Relaxed structures from a DFT study of these cases:
- tricarbonyl(cycloheptatriene)molybdenum adsorbed on a full inhibitor layer of bis(dimethylamino)dimethylsilane (bound by SiMe2(NMe2)2 → SiC4H12N* + C2H6N*; 1.1 per nm²) on bare TiN(100)
- the reaction [C2H6N]* + Mo(cht)(CO)3 → [C2H6N]Mo(cht)(CO)2* + CO (Mo(cht)(CO)3 = tricarbonyl(cycloheptatriene)molybdenum) at a full inhibitor layer of bis(dimethylamino)dimethylsilane (bound by SiMe2(NMe2)2 → SiC4H12N* + C2H6N*; 1.1 per nm²) on bare TiN(100)
- the reaction Mo(cht)(CO)3 → Mo(cht)(CO)2* + CO* (Mo(cht)(CO)3 = tricarbonyl(cycloheptatriene)molybdenum) at a full inhibitor layer of bis(dimethylamino)dimethylsilane (bound by SiMe2(NMe2)2 → SiC4H12N* + C2H6N*; 1.1 per nm²) on bare TiN(100)
- the reaction Mo(cht)(CO)3 → C10H7MoO3* + H* (by C-H scission, on the surface's metal atoms; Mo(cht)(CO)3 = tricarbonyl(cycloheptatriene)molybdenum) at a full inhibitor layer of bis(dimethylamino)dimethylsilane (bound by SiMe2(NMe2)2 → SiC4H12N* + C2H6N*; 1.1 per nm²) on bare TiN(100)
- tricarbonyl(cycloheptatriene)molybdenum adsorbed on a full inhibitor layer of bis(dimethylamino)dimethylsilane (bound by SiMe2(NMe2)2 → SiC4H12N* + C2H6N*; 1.1 per nm²), less one molecule per cell, on bare TiN(100)
- the reaction Mo(cht)(CO)3 → Mo(cht)(CO)2* + CO* (and then CO leaves to the gas; Mo(cht)(CO)3 = tricarbonyl(cycloheptatriene)molybdenum) at a full inhibitor layer of bis(dimethylamino)dimethylsilane (bound by SiMe2(NMe2)2 → SiC4H12N* + C2H6N*; 1.1 per nm²), less one molecule per cell, on bare TiN(100)
- the reaction Mo(cht)(CO)3 → C10H7MoO3* + H* (by C-H scission, on the surface's metal atoms; Mo(cht)(CO)3 = tricarbonyl(cycloheptatriene)molybdenum) at a full inhibitor layer of bis(dimethylamino)dimethylsilane (bound by SiMe2(NMe2)2 → SiC4H12N* + C2H6N*; 1.1 per nm²), less one molecule per cell, on bare TiN(100)
- the reaction [C2H6N]* + Mo(cht)(CO)3 → [C2H6N]Mo(cht)(CO)2* + CO (Mo(cht)(CO)3 = tricarbonyl(cycloheptatriene)molybdenum) at a full inhibitor layer of bis(dimethylamino)dimethylsilane (bound by SiMe2(NMe2)2 → SiC4H12N* + C2H6N*; 1.1 per nm²), less one molecule per cell, on bare TiN(100)

They can include metastable forms and reference structures, such as a clean host or a free molecule. Learned potentials proposed many of the starting structures, and made any amorphous part.

A slab (C6H18N82SiTi80), relaxed in r2SCAN+rVV10 with the first 80 atoms held:
187
Lattice="13.3585 0 0 0 13.3585 0 0 0 25" pbc="T T F"
N 0 0 6
N 6.679 0 6
Ti 4.676 0.668 6
Ti 11.355 0.668 6
N 2.672 1.336 6
N 9.351 1.336 6
Ti 0.668 2.004 6
Ti 7.347 2.004 6
N 5.343 2.672 6
N 12.023 2.672 6
Ti 3.34 3.34 6
Ti 10.019 3.34 6
N 1.336 4.008 6
N 8.015 4.008 6
Ti 6.011 4.676 6
Ti 12.691 4.676 6
N 4.008 5.343 6
N 10.687 5.343 6
Ti 2.004 6.011 6
Ti 8.683 6.011 6
N 0 6.679 6
N 6.679 6.679 6
Ti 4.676 7.347 6
Ti 11.355 7.347 6
N 2.672 8.015 6
N 9.351 8.015 6
Ti 0.668 8.683 6
Ti 7.347 8.683 6
N 5.343 9.351 6
N 12.023 9.351 6
Ti 3.34 10.019 6
Ti 10.019 10.019 6
N 1.336 10.687 6
N 8.015 10.687 6
Ti 6.011 11.355 6
Ti 12.691 11.355 6
N 4.008 12.023 6
N 10.687 12.023 6
Ti 2.004 12.691 6
Ti 8.683 12.691 6
Ti 0 0 8.112
Ti 6.679 0 8.112
N 4.676 0.668 8.112
N 11.355 0.668 8.112
Ti 2.672 1.336 8.112
Ti 9.351 1.336 8.112
N 0.668 2.004 8.112
N 7.347 2.004 8.112
Ti 5.343 2.672 8.112
Ti 12.023 2.672 8.112
N 3.34 3.34 8.112
N 10.019 3.34 8.112
Ti 1.336 4.008 8.112
Ti 8.015 4.008 8.112
N 6.011 4.676 8.112
N 12.691 4.676 8.112
Ti 4.008 5.343 8.112
Ti 10.687 5.343 8.112
N 2.004 6.011 8.112
N 8.683 6.011 8.112
Ti 0 6.679 8.112
Ti 6.679 6.679 8.112
N 4.676 7.347 8.112
N 11.355 7.347 8.112
Ti 2.672 8.015 8.112
Ti 9.351 8.015 8.112
N 0.668 8.683 8.112
N 7.347 8.683 8.112
Ti 5.343 9.351 8.112
Ti 12.023 9.351 8.112
N 3.34 10.019 8.112
N 10.019 10.019 8.112
Ti 1.336 10.687 8.112
Ti 8.015 10.687 8.112
N 6.011 11.355 8.112
N 12.691 11.355 8.112
Ti 4.008 12.023 8.112
Ti 10.687 12.023 8.112
N 2.004 12.691 8.112
N 8.683 12.691 8.112
Ti 4.692 0.663 10.228
Ti 11.354 0.665 10.211
N 2.679 1.33 10.242
N 9.354 1.337 10.235
Ti 0.672 2.004 10.223
Ti 7.34 1.99 10.234
N 5.345 2.668 10.237
N 12.022 2.672 10.235
Ti 3.343 3.328 10.223
Ti 10.019 3.343 10.214
N 1.335 4.009 10.235
N 8.015 4.01 10.236
Ti 6.006 4.671 10.226
Ti 12.687 4.68 10.216
N 10.686 5.346 10.233
N 4.007 5.351 10.238
Ti 2.005 6.01 10.218
Ti 8.687 6.019 10.215
N 0.004 6.68 10.237
N 6.678 6.68 10.239
Ti 11.359 7.346 10.222
Ti 4.681 7.373 10.207
N 2.669 8.016 10.237
N 9.342 8.019 10.24
Ti 0.665 8.687 10.22
Ti 7.311 8.696 10.22
N 12.022 9.353 10.237
Ti 3.375 10.012 10.23
Ti 10.022 10.013 10.217
N 1.342 10.684 10.238
N 8.016 10.685 10.239
Ti 6.002 11.352 10.242
Ti 12.688 11.356 10.209
N 4.009 12.024 10.239
N 10.681 12.022 10.238
Ti 2.011 12.689 10.229
Ti 8.662 12.696 10.234
N 6.678 13.353 10.243
N 13.357 13.357 10.237
N 5.344 9.353 10.262
Ti 2.581 1.366 12.23
Ti 9.373 1.357 12.224
Ti 12.032 2.669 12.228
Ti 5.36 2.767 12.233
Ti 1.334 4.023 12.225
Ti 8.03 4.013 12.223
Ti 3.987 5.349 12.224
Ti 10.686 5.343 12.227
Ti 0.004 6.683 12.231
Ti 6.678 6.664 12.228
Ti 2.673 8.02 12.23
Ti 9.354 8.012 12.225
Ti 12.019 9.354 12.228
Ti 1.307 10.687 12.222
Ti 8.018 10.671 12.226
Ti 3.971 11.93 12.24
Ti 10.68 12.027 12.229
Ti 13.348 13.346 12.227
N 4.666 7.324 12.329
N 6.014 11.357 12.35
Ti 6.808 13.345 12.314
N 11.359 0.671 12.383
N 0.662 2.007 12.4
N 7.354 2.017 12.371
N 3.333 3.343 12.386
N 10.026 3.345 12.388
N 6.011 4.684 12.402
N 12.689 4.683 12.382
N 1.999 6.017 12.388
N 8.688 6.014 12.385
N 11.354 7.348 12.385
N 0.661 8.684 12.387
N 7.355 8.675 12.364
N 3.328 10.016 12.371
N 10.02 10.012 12.387
N 12.685 11.353 12.385
N 1.996 12.691 12.386
N 8.71 12.686 12.399
Ti 5.359 9.323 12.539
N 4.658 0.677 12.682
Si 4.904 0.529 14.392
N 5.28 9.153 14.528
N 6.615 0.055 14.647
H 3.184 9.096 14.679
H 3.95 11.551 14.734
H 7.354 2.03 14.864
H 5.162 3 14.9
H 7.351 9.144 14.901
H 6.213 11.337 14.852
H 7.914 11.812 15.047
H 8.554 0.748 15.073
H 2.78 12.825 15.128
H 4 7.589 15.179
C 4.075 8.695 15.175
C 3.838 12.555 15.169
C 7.514 1.035 15.271
C 4.605 2.143 15.297
H 3.547 2.414 15.252
C 6.421 8.76 15.323
C 6.876 12.1 15.255
H 6.524 7.658 15.387
H 4.029 9.017 16.229
H 4.123 12.441 16.22
H 4.888 2.044 16.35
H 6.757 12.14 16.347
H 7.377 1.06 16.36
H 6.335 9.124 16.36

A slab (C16H26MoN82O3SiTi80), relaxed in r2SCAN+rVV10 with the first 80 atoms held:
209
Lattice="13.3585 0 0 0 13.3585 0 0 0 27.5" pbc="T T F"
N 0 0 6
N 6.679 0 6
Ti 4.676 0.668 6
Ti 11.355 0.668 6
N 2.672 1.336 6
N 9.351 1.336 6
Ti 0.668 2.004 6
Ti 7.347 2.004 6
N 5.343 2.672 6
N 12.023 2.672 6
Ti 3.34 3.34 6
Ti 10.019 3.34 6
N 1.336 4.008 6
N 8.015 4.008 6
Ti 6.011 4.676 6
Ti 12.691 4.676 6
N 4.008 5.343 6
N 10.687 5.343 6
Ti 2.004 6.011 6
Ti 8.683 6.011 6
N 0 6.679 6
N 6.679 6.679 6
Ti 4.676 7.347 6
Ti 11.355 7.347 6
N 2.672 8.015 6
N 9.351 8.015 6
Ti 0.668 8.683 6
Ti 7.347 8.683 6
N 5.343 9.351 6
N 12.023 9.351 6
Ti 3.34 10.019 6
Ti 10.019 10.019 6
N 1.336 10.687 6
N 8.015 10.687 6
Ti 6.011 11.355 6
Ti 12.691 11.355 6
N 4.008 12.023 6
N 10.687 12.023 6
Ti 2.004 12.691 6
Ti 8.683 12.691 6
Ti 0 0 8.112
Ti 6.679 0 8.112
N 4.676 0.668 8.112
N 11.355 0.668 8.112
Ti 2.672 1.336 8.112
Ti 9.351 1.336 8.112
N 0.668 2.004 8.112
N 7.347 2.004 8.112
Ti 5.343 2.672 8.112
Ti 12.023 2.672 8.112
N 3.34 3.34 8.112
N 10.019 3.34 8.112
Ti 1.336 4.008 8.112
Ti 8.015 4.008 8.112
N 6.011 4.676 8.112
N 12.691 4.676 8.112
Ti 4.008 5.343 8.112
Ti 10.687 5.343 8.112
N 2.004 6.011 8.112
N 8.683 6.011 8.112
Ti 0 6.679 8.112
Ti 6.679 6.679 8.112
N 4.676 7.347 8.112
N 11.355 7.347 8.112
Ti 2.672 8.015 8.112
Ti 9.351 8.015 8.112
N 0.668 8.683 8.112
N 7.347 8.683 8.112
Ti 5.343 9.351 8.112
Ti 12.023 9.351 8.112
N 3.34 10.019 8.112
N 10.019 10.019 8.112
Ti 1.336 10.687 8.112
Ti 8.015 10.687 8.112
N 6.011 11.355 8.112
N 12.691 11.355 8.112
Ti 4.008 12.023 8.112
Ti 10.687 12.023 8.112
N 2.004 12.691 8.112
N 8.683 12.691 8.112
Ti 4.694 0.671 10.242
Ti 11.356 0.667 10.207
N 2.675 1.331 10.237
N 9.352 1.335 10.235
Ti 0.67 2.006 10.219
Ti 7.334 1.987 10.238
N 5.346 2.671 10.227
N 12.022 2.676 10.236
Ti 3.349 3.33 10.219
Ti 10.017 3.337 10.211
N 1.336 4.011 10.234
N 8.021 4.016 10.238
Ti 6.013 4.666 10.229
Ti 12.69 4.692 10.217
N 10.688 5.349 10.242
N 4.009 5.356 10.233
Ti 1.996 6.017 10.212
Ti 8.701 6.054 10.223
N -0.001 6.685 10.247
N 6.684 6.679 10.239
Ti 4.695 7.38 10.203
Ti 11.358 7.365 10.243
N 2.667 8.018 10.236
N 9.349 8.018 10.241
Ti 0.643 8.692 10.241
Ti 7.336 8.691 10.223
Ti 3.356 10.018 10.234
Ti 10.029 9.97 10.238
N 8.02 10.685 10.236
Ti 5.999 11.345 10.238
Ti 12.693 11.33 10.222
N 4.007 12.025 10.245
N 10.682 12.013 10.244
Ti 2.002 12.68 10.226
Ti 8.659 12.697 10.241
N 13.353 13.351 10.235
N 12.019 9.349 10.253
N 5.345 9.355 10.255
N 1.339 10.681 10.252
N 6.674 13.349 10.253
Ti 2.575 1.362 12.222
Ti 9.372 1.351 12.226
Ti 12.033 2.672 12.227
Ti 5.366 2.782 12.239
Ti 1.339 4.021 12.221
Ti 8.039 4.013 12.219
Ti 10.691 5.344 12.234
Ti 3.988 5.355 12.212
Ti 6.674 6.663 12.236
Ti 2.67 8.026 12.222
Ti 8.014 10.673 12.228
Ti 3.977 11.942 12.232
Ti 10.678 12.026 12.229
Ti 13.342 13.348 12.223
N 2.02 6.01 12.346
Ti 0.021 6.655 12.305
N 4.666 7.323 12.304
N 11.36 7.323 12.338
N 0.682 8.678 12.343
N 7.335 8.689 12.324
N 10.006 10.033 12.322
Ti 1.314 10.709 12.318
N 12.677 11.366 12.347
Ti 6.799 13.333 12.334
N 11.358 0.671 12.38
N 0.661 2.007 12.394
N 7.354 2.016 12.371
N 3.331 3.346 12.372
N 10.026 3.341 12.384
N 6.016 4.693 12.391
N 12.691 4.667 12.366
N 8.691 6 12.371
Ti 12.025 9.342 12.374
N 3.345 10.016 12.361
N 6.005 11.356 12.363
N 2.003 12.706 12.361
N 8.706 12.685 12.412
Ti 9.338 8 12.471
Ti 5.358 9.321 12.57
N 4.651 0.687 12.66
H 11.573 9.293 14.188
Si 4.918 0.803 14.373
H 5.553 3.328 14.544
N 5.272 9.001 14.514
H 8.54 10.197 14.491
O 0.249 6.606 14.567
H 6.918 7.681 14.609
C 9.318 8.192 14.592
O 1.24 10.819 14.558
N 6.543 0.113 14.671
H 7.556 1.966 14.845
H 3.561 10.157 14.925
H 5.928 11.437 14.887
C 4.933 2.566 15.037
H 10.103 6.274 14.966
H 5.318 6.932 14.958
H 8.546 0.527 15.145
H 3.916 2.959 15.08
C 13.226 7.591 15.104
C 5.937 7.847 15.07
C 0.341 10.215 15.063
H 3.489 12.202 15.078
H 2.649 0.367 15.236
C 8.989 9.52 15.23
C 7.557 0.976 15.294
H 3.36 8.436 15.252
C 4.084 9.278 15.29
C 9.912 7.266 15.387
H 7.585 11.791 15.365
C 6.563 12.175 15.374
C 3.627 13.249 15.359
H 10.25 11.322 15.615
Mo 12.366 9.122 15.832
C 10.12 10.282 15.907
H 8.205 9.367 15.986
H 5.318 2.512 16.061
H 6.123 7.964 16.149
H 7.392 1.069 16.376
H 4.321 9.426 16.354
H 6.259 12.288 16.422
H 3.872 13.267 16.426
C 10.432 7.405 16.729
H 10.735 6.468 17.191
C 10.582 9.898 17.157
C 0.232 9.138 17.419
C 10.624 8.514 17.542
H 10.971 10.629 17.856
O 1.074 9.209 18.207
H 11.003 8.312 18.537

A slab (C16H26MoN82O3SiTi80), relaxed in r2SCAN+rVV10 with the first 80 atoms held:
209
Lattice="13.3585 0 0 0 13.3585 0 0 0 27.5" pbc="T T F"
N 0 0 6
N 6.679 0 6
Ti 4.676 0.668 6
Ti 11.355 0.668 6
N 2.672 1.336 6
N 9.351 1.336 6
Ti 0.668 2.004 6
Ti 7.347 2.004 6
N 5.343 2.672 6
N 12.023 2.672 6
Ti 3.34 3.34 6
Ti 10.019 3.34 6
N 1.336 4.008 6
N 8.015 4.008 6
Ti 6.011 4.676 6
Ti 12.691 4.676 6
N 4.008 5.343 6
N 10.687 5.343 6
Ti 2.004 6.011 6
Ti 8.683 6.011 6
N 0 6.679 6
N 6.679 6.679 6
Ti 4.676 7.347 6
Ti 11.355 7.347 6
N 2.672 8.015 6
N 9.351 8.015 6
Ti 0.668 8.683 6
Ti 7.347 8.683 6
N 5.343 9.351 6
N 12.023 9.351 6
Ti 3.34 10.019 6
Ti 10.019 10.019 6
N 1.336 10.687 6
N 8.015 10.687 6
Ti 6.011 11.355 6
Ti 12.691 11.355 6
N 4.008 12.023 6
N 10.687 12.023 6
Ti 2.004 12.691 6
Ti 8.683 12.691 6
Ti 0 0 8.112
Ti 6.679 0 8.112
N 4.676 0.668 8.112
N 11.355 0.668 8.112
Ti 2.672 1.336 8.112
Ti 9.351 1.336 8.112
N 0.668 2.004 8.112
N 7.347 2.004 8.112
Ti 5.343 2.672 8.112
Ti 12.023 2.672 8.112
N 3.34 3.34 8.112
N 10.019 3.34 8.112
Ti 1.336 4.008 8.112
Ti 8.015 4.008 8.112
N 6.011 4.676 8.112
N 12.691 4.676 8.112
Ti 4.008 5.343 8.112
Ti 10.687 5.343 8.112
N 2.004 6.011 8.112
N 8.683 6.011 8.112
Ti 0 6.679 8.112
Ti 6.679 6.679 8.112
N 4.676 7.347 8.112
N 11.355 7.347 8.112
Ti 2.672 8.015 8.112
Ti 9.351 8.015 8.112
N 0.668 8.683 8.112
N 7.347 8.683 8.112
Ti 5.343 9.351 8.112
Ti 12.023 9.351 8.112
N 3.34 10.019 8.112
N 10.019 10.019 8.112
Ti 1.336 10.687 8.112
Ti 8.015 10.687 8.112
N 6.011 11.355 8.112
N 12.691 11.355 8.112
Ti 4.008 12.023 8.112
Ti 10.687 12.023 8.112
N 2.004 12.691 8.112
N 8.683 12.691 8.112
Ti 4.692 0.669 10.244
Ti 11.357 0.668 10.206
N 2.675 1.33 10.238
N 9.352 1.335 10.235
Ti 0.67 2.005 10.219
Ti 7.333 1.989 10.24
N 5.345 2.671 10.227
N 12.022 2.676 10.235
Ti 3.349 3.328 10.221
Ti 10.016 3.336 10.21
N 1.337 4.01 10.233
N 8.021 4.016 10.238
Ti 6.014 4.668 10.229
Ti 12.69 4.691 10.213
N 10.687 5.349 10.241
N 4.009 5.355 10.234
Ti 1.995 6.017 10.212
Ti 8.698 6.053 10.228
N 6.686 6.68 10.24
N 13.357 6.684 10.238
Ti 4.698 7.38 10.206
Ti 11.358 7.366 10.24
N 2.668 8.017 10.236
Ti 0.645 8.691 10.233
Ti 7.338 8.688 10.231
N 12.02 9.35 10.249
Ti 3.355 10.017 10.239
Ti 10.025 9.974 10.219
N 8.017 10.685 10.23
Ti 5.996 11.344 10.241
Ti 12.698 11.33 10.22
N 4.006 12.024 10.248
N 10.682 12.015 10.238
Ti 2.003 12.678 10.232
Ti 8.657 12.697 10.242
N 13.354 13.351 10.236
N 9.349 8.016 10.252
N 5.345 9.354 10.259
N 1.34 10.68 10.261
N 6.673 13.35 10.255
Ti 2.573 1.362 12.224
Ti 9.372 1.35 12.226
Ti 12.032 2.671 12.225
Ti 5.365 2.782 12.239
Ti 1.338 4.022 12.22
Ti 8.039 4.012 12.221
Ti 10.688 5.34 12.231
Ti 3.988 5.355 12.212
Ti 6.686 6.667 12.239
Ti 2.67 8.023 12.222
Ti 8.009 10.67 12.221
Ti 3.971 11.937 12.239
Ti 10.677 12.031 12.219
Ti 13.342 13.347 12.224
N 2.019 6.009 12.348
Ti 0.02 6.658 12.298
N 4.667 7.321 12.306
N 11.354 7.327 12.344
N 0.675 8.679 12.33
N 7.349 8.685 12.342
N 9.998 10.031 12.274
Ti 1.303 10.691 12.337
N 12.683 11.373 12.327
Ti 6.799 13.333 12.338
N 11.358 0.669 12.38
N 0.66 2.007 12.393
N 7.354 2.016 12.374
N 3.33 3.346 12.372
N 10.027 3.341 12.385
N 6.017 4.694 12.391
N 12.69 4.664 12.354
N 8.696 6.008 12.39
Ti 12.012 9.358 12.362
N 3.341 10.011 12.372
N 6.004 11.353 12.366
N 1.999 12.699 12.38
N 8.706 12.683 12.414
Ti 9.383 8.012 12.462
Ti 5.359 9.316 12.572
N 4.648 0.687 12.658
H 11.495 9.913 14.089
Si 4.907 0.815 14.37
H 8.521 10.292 14.38
H 5.55 3.341 14.537
O 0.139 6.618 14.505
N 5.3 8.99 14.518
H 6.898 7.615 14.587
O 1.114 10.616 14.629
N 6.526 0.121 14.679
C 9.456 8.35 14.684
H 7.546 1.971 14.848
C 12.946 7.599 14.9
H 3.621 10.191 14.933
H 5.925 11.443 14.888
C 4.927 2.581 15.03
H 5.287 6.923 14.978
H 3.911 2.977 15.072
C 5.935 7.818 15.071
H 3.45 12.233 15.085
H 2.631 0.412 15.226
H 8.527 0.53 15.166
C 8.847 9.643 15.199
C 0.201 10.058 15.163
C 7.539 0.985 15.305
C 4.146 9.323 15.325
H 10.106 6.459 15.388
H 3.41 8.494 15.353
H 7.555 11.82 15.435
C 6.531 12.191 15.396
C 3.601 13.28 15.358
Mo 12.008 9.064 15.595
C 9.776 7.457 15.683
H 10.22 11.357 15.664
H 7.957 9.438 15.81
C 9.865 10.39 16.01
H 5.312 2.525 16.054
H 6.153 7.936 16.144
H 7.367 1.086 16.384
H 4.428 9.522 16.37
H 6.181 12.309 16.43
H 3.84 13.306 16.426
C 9.471 7.602 17.106
C 10.186 9.953 17.268
C 12.706 8.484 17.382
H 9.176 6.695 17.629
C 9.63 8.731 17.831
H 10.752 10.604 17.927
O 13.204 8.186 18.38
H 9.467 8.702 18.903

A slab (C6H18N82SiTi80), relaxed in r2SCAN+rVV10 with the first 80 atoms held:
187
Lattice="13.3585 0 0 0 13.3585 0 0 0 25" pbc="T T F"
N 0 0 6
N 6.679 0 6
Ti 4.676 0.668 6
Ti 11.355 0.668 6
N 2.672 1.336 6
N 9.351 1.336 6
Ti 0.668 2.004 6
Ti 7.347 2.004 6
N 5.343 2.672 6
N 12.023 2.672 6
Ti 3.34 3.34 6
Ti 10.019 3.34 6
N 1.336 4.008 6
N 8.015 4.008 6
Ti 6.011 4.676 6
Ti 12.691 4.676 6
N 4.008 5.343 6
N 10.687 5.343 6
Ti 2.004 6.011 6
Ti 8.683 6.011 6
N 0 6.679 6
N 6.679 6.679 6
Ti 4.676 7.347 6
Ti 11.355 7.347 6
N 2.672 8.015 6
N 9.351 8.015 6
Ti 0.668 8.683 6
Ti 7.347 8.683 6
N 5.343 9.351 6
N 12.023 9.351 6
Ti 3.34 10.019 6
Ti 10.019 10.019 6
N 1.336 10.687 6
N 8.015 10.687 6
Ti 6.011 11.355 6
Ti 12.691 11.355 6
N 4.008 12.023 6
N 10.687 12.023 6
Ti 2.004 12.691 6
Ti 8.683 12.691 6
Ti 0 0 8.112
Ti 6.679 0 8.112
N 4.676 0.668 8.112
N 11.355 0.668 8.112
Ti 2.672 1.336 8.112
Ti 9.351 1.336 8.112
N 0.668 2.004 8.112
N 7.347 2.004 8.112
Ti 5.343 2.672 8.112
Ti 12.023 2.672 8.112
N 3.34 3.34 8.112
N 10.019 3.34 8.112
Ti 1.336 4.008 8.112
Ti 8.015 4.008 8.112
N 6.011 4.676 8.112
N 12.691 4.676 8.112
Ti 4.008 5.343 8.112
Ti 10.687 5.343 8.112
N 2.004 6.011 8.112
N 8.683 6.011 8.112
Ti 0 6.679 8.112
Ti 6.679 6.679 8.112
N 4.676 7.347 8.112
N 11.355 7.347 8.112
Ti 2.672 8.015 8.112
Ti 9.351 8.015 8.112
N 0.668 8.683 8.112
N 7.347 8.683 8.112
Ti 5.343 9.351 8.112
Ti 12.023 9.351 8.112
N 3.34 10.019 8.112
N 10.019 10.019 8.112
Ti 1.336 10.687 8.112
Ti 8.015 10.687 8.112
N 6.011 11.355 8.112
N 12.691 11.355 8.112
Ti 4.008 12.023 8.112
Ti 10.687 12.023 8.112
N 2.004 12.691 8.112
N 8.683 12.691 8.112
Ti 4.692 0.662 10.225
Ti 11.356 0.667 10.211
N 2.677 1.332 10.241
N 9.355 1.339 10.234
Ti 0.67 2.004 10.222
Ti 7.339 1.99 10.234
N 5.343 2.669 10.238
N 12.022 2.673 10.237
Ti 3.341 3.329 10.223
Ti 10.019 3.343 10.213
N 1.334 4.009 10.237
N 8.015 4.01 10.236
Ti 6.006 4.672 10.227
Ti 12.688 4.68 10.217
N 10.687 5.346 10.237
N 4.007 5.351 10.238
Ti 2.005 6.012 10.217
Ti 8.688 6.019 10.216
N 0.003 6.68 10.239
N 6.679 6.68 10.239
Ti 11.359 7.346 10.221
Ti 4.682 7.373 10.209
N 2.67 8.016 10.237
N 9.343 8.019 10.24
Ti 0.665 8.684 10.219
Ti 7.312 8.696 10.221
N 12.022 9.351 10.237
Ti 3.373 10.012 10.23
Ti 10.022 10.014 10.216
N 1.341 10.683 10.238
N 8.016 10.686 10.239
Ti 6.002 11.352 10.241
Ti 12.688 11.354 10.211
N 4.008 12.023 10.239
N 10.682 12.023 10.238
Ti 2.011 12.69 10.231
Ti 8.664 12.699 10.235
N 6.677 13.353 10.243
N 13.357 13.356 10.237
N 5.344 9.353 10.261
Ti 2.58 1.367 12.23
Ti 9.375 1.357 12.225
Ti 12.033 2.673 12.23
Ti 5.361 2.767 12.234
Ti 1.334 4.024 12.227
Ti 8.032 4.013 12.224
Ti 3.986 5.349 12.224
Ti 10.685 5.343 12.229
Ti 0.002 6.679 12.232
Ti 6.678 6.666 12.229
Ti 2.671 8.02 12.23
Ti 9.355 8.012 12.226
Ti 12.022 9.354 12.229
Ti 1.31 10.687 12.222
Ti 8.018 10.669 12.226
Ti 3.97 11.932 12.24
Ti 10.679 12.025 12.23
Ti 13.346 13.345 12.228
N 4.668 7.324 12.329
Ti 6.808 13.344 12.315
N 11.359 0.671 12.384
N 0.662 2.007 12.399
N 7.353 2.017 12.371
N 3.334 3.343 12.385
N 10.026 3.345 12.389
N 6.011 4.683 12.403
N 12.689 4.682 12.387
N 2 6.017 12.388
N 8.689 6.014 12.386
N 11.355 7.347 12.385
N 0.661 8.684 12.386
N 7.356 8.676 12.364
N 3.328 10.016 12.371
N 10.02 10.012 12.388
N 6.014 11.358 12.351
N 12.685 11.353 12.386
N 1.996 12.691 12.386
N 8.71 12.687 12.4
Ti 5.358 9.328 12.533
N 4.657 0.678 12.685
Si 4.902 0.523 14.394
N 5.275 9.15 14.526
N 6.613 0.051 14.648
H 3.18 9.091 14.682
H 3.953 11.539 14.724
H 7.348 2.027 14.864
H 5.148 2.995 14.916
H 7.341 9.17 14.924
H 6.212 11.332 14.857
H 7.914 11.809 15.047
H 8.551 0.748 15.075
H 3.992 7.562 15.115
H 2.78 12.811 15.12
C 4.071 8.667 15.158
C 3.838 12.542 15.162
C 7.509 1.033 15.272
C 4.593 2.132 15.304
H 3.534 2.398 15.253
H 6.553 7.631 15.297
C 6.417 8.734 15.306
C 6.876 12.096 15.257
H 4.029 8.944 16.224
H 4.121 12.423 16.213
H 6.758 12.137 16.349
H 7.371 1.059 16.361
H 4.868 2.029 16.359
H 6.31 9.022 16.364
